AuRuF<sub>7</sub> (space group P2<sub>1</sub>2<sub>1</sub>2<sub>1</sub>, no. 19) / r²SCAN+rVV10 / formation energy per atom: -1.6 eV atom⁻¹
cubic perovskite CsMgF<sub>3</sub> / r2SCAN / volume: 15 A^3/atom
BaBiCuF7 (space group C2/m) / r2SCAN / calculated min. direct gap: 1.89 eV
Pb2TiReO6 (11-2) (space group C2/m) / r2SCAN / surface energy σ: 0.9 J/m2
Ca<sub>5</sub>P<sub>3</sub>(131) surface (space group C2/m, no. 12) / r2SCAN / surface energy σ: 0.8 J/m2
Be<sub>3</sub>As<sub>4</sub>Se (space group P-4m2, no. 115) / r2SCAN / calculated VBM–CBM gap: 0.3 eV
Zn3Fe2Al4Te12 (space group P1) / r²SCAN+rVV10 / max. atomic moment: 3.43 μ_B / saturation magnetisation μ_0M_s: 0.00 T / FM stabilisation energy against the most favourable competing order: -347 meV per magnetic atom
Th<sub>2</sub>BeSi (space group Pmmm, no. 47) / r2SCAN / elastic shear modulus: 57 GPa / E: 140 GPa
FeSc<sub>3</sub>O<sub>6</sub> (space group Ia-3, no. 206) / HSE06 / calculated VBM–CBM gap: 3.8 eV
ordered CdTe<sub>0.5</sub>Se<sub>0.5</sub> (space group Pmc2<sub>1</sub>, no. 26) / G₀W₀@r²SCAN (with r²SCAN's spin-orbit coupling added) / smallest direct bandgap in single-shot GW (G₀W₀) with spin–orbit effects: 1.49 eV / calculated minimum direct gap minus fundamental gap from G0W0 with spin-orbit coupling: 0.00 eV
NbNi2As3 (space group Pnma) / r²SCAN+rVV10 / calculated density: 7.99 g/cm³ / formation energy with respect to competing phases: 41 meV/atom / cohesive energy: 4.74 eV atom⁻¹ / D(E<sub>F</sub>): 0.33 per eV per atom
LaSc<sub>2</sub>Ge<sub>3</sub> (space group Pnma, no. 62) / r2SCAN / magnetic moment per atom: 0.0 μB/atom